Calculated properties

| Compound | Symmetry | Case | Theory | Remark | Result | experiment |
|---|---|---|---|---|---|---|
| In3PdMg12 | P4/mmm, No. 123 | neutral B interstitial, 32 atoms per supercell | vdW-DF-C09 | - | electronic density of states near the Fermi level (within about 0.4 eV) 0.406 states/eV per atom | - |
| Hf2SnSrO6 | R3, No. 146 | - | r2SCAN+D3(BJ)-ATM | - | computed largest eigenvalue gap in the neighborhood of the Fermi level 3.458 eV; computed highest occupied to lowest unoccupied eigenvalue gap 3.458 eV | - |
| CoRuY2 | P4/mmm, No. 123 | Ni dopant on a Ru site, 1-in-8 replacement | vdW-DF-C09 | - | electronic density of states near the Fermi level (within about 0.4 eV) 0.820 states/eV per atom | - |
| Ni2SnS3 | P-3m1, No. 164 | - | rev-vdW-DF2 | doubtful | net spin moment 0.04 Bohr magnetons per atom | - |
| ZnZr2HfO | Cmc2_1, No. 36 | - | DFT-HSE06 | - | enthalpy of formation -1.23 eV/atom | - |
| Sc3Se2S(100) surface | Immm, No. 71 | t_film = 3.7 Å | N12 | - | electronic density of states near the Fermi level (within about 0.2 eV) 0.718 states/eV per atom | - |
| D024 Pt3Ti | - | Fe dopant on a Ti site (site 2 of 2), 1-in-8 replacement | SevenNet-0 (machine-learned potential) | - | ΔE_sub 3.00 eV | - |
| Cu2Ge | P4/nmm, No. 129 | - | DFT-r2SCAN | - | electronic density of states near the Fermi level (within about 0.4 eV) 0.322 states/eV per atom | - |
| alpha-Ta2C | P-3m1 | Ir substituting for Ta, 8.33% Ir | r2SCAN+SOC | - | electronic density of states near the Fermi level (within about 0.4 eV) 0.313 states/eV per atom | - |
| Zn3PrP3 | P6_3/mmc, No. 194 | - | DFT-r2SCAN | - | electronic density of states near the Fermi level (within about 0.4 eV) 0.431 states/eV per atom; degree of spin polarisation around EF 86.48 %; max. atomic spin moment ms 2.059 μ_B | - |
| V8Mo | I4/mmm | (101) surface, 11.3 Å film | r2SCAN+SOC | - | electronic density of states near the Fermi level (within about 0.2 eV) 1.275 states/eV per atom | - |
| CdAuCs2O(010) surface | P2_1/m, No. 11 | t_film = 4.9 Å | HSEsol | doubtful: this k-mesh is coarse for a metal | ionisation energy 3.02 eV | - |
| FeTa2K3O9 | P-3m1, No. 164 | neutral K monovacancy (site 1 of 2), 30 atoms per supercell | HSEsol | - | computed largest eigenvalue gap in the neighborhood of the Fermi level 0.947 eV; computed highest occupied to lowest unoccupied eigenvalue gap 0.000 eV; total magnetic moment per cell 7 μ_B; max. atomic spin moment ms 2.666 μ_B | - |
| antifluorite Mg2Ge | Fm-3m, No. 225 | Te dopant on a Mg site, 1-in-32 replacement | mBJ | - | computed largest eigenvalue gap in the neighborhood of the Fermi level 0.521 eV; computed highest occupied to lowest unoccupied eigenvalue gap 0.521 eV | undoped Mg2Ge (antifluorite, Fm-3m): band gap = 0.54 eV (298 K, indirect) |
| Sr2ZnNAs | P21/m | (100) surface, 19.5 Å film | DFT-HSE06 | - | computed energy gap 1.10 eV | - |
| Zn6Ni | Cmcm, No. 63 | neutral Zn monovacancy (next to 2 Ni and 7 Zn), 28 atoms per supercell | DFT-r2SCAN | - | average outward displacement of the defect's nearest neighbors -0.035 Å; maximum host-atom displacement Δr_max 0.105 Å | - |
| SrLaAgS2Te | Cmcm | neutral Te interstitial, 36-atom cell, from the pure elements | DFT-HSE06 | doubtful: it includes the strain energy of another functional's geometry | formation energy E_f 1.01 eV | - |
| Nb3TaAsP3 | Cm, No. 8 | neutral As antisite on the Nb site (site 1 of 6), 32-atom supercell, elemental reference states | DFT-HSE06 | doubtful: it includes the strain energy of another functional's geometry | formation energy E_f 5.05 eV | - |
| AlGaCu2Co2Ti2 | P-4m2, No. 115 | neutral Ti monovacancy (site 2 of 2), 32 atoms per supercell | DFT-PBEsol | - | electronic density of states near the Fermi level (within about 0.4 eV) 0.766 states/eV per atom | - |
| ZrHf3S7Se | Pm, No. 6 | Pt dopant on a Hf site (site 2 of 3), 1-in-6 replacement | rVV10 | - | ΔE_sub 4.59 eV | - |
| Pd3Ag13 | Amm2 | Li substituting for Pd (next to 11 Ag and 1 Pd), 1 in 6 | DFT-HSE06 | doubtful: it includes the strain energy of another functional's geometry | ΔE_sub -0.07 eV | - |
| Zn2SnSe4 | I-42m | In substituting for Sn, 1 in 5 | DFT-HSE06 | doubtful: the run may have ended in a false, metastable or unconverged electronic or spin state | ΔE_sub 0.77 eV | - |
| VZn2O4 | Imma, No. 74 | Au dopant on a Zn site (4-fold site), 1-in-8 replacement | LDA+U | - | total magnetic moment per cell 3 μ_B; max. atomic spin moment ms 0.866 μ_B | - |
| SnFeLa2O6(11-20) surface | R-3, No. 148 | t_film = 5.8 Å | r2SCAN+rVV10 | not the ground state | ionisation energy 4.58 eV | - |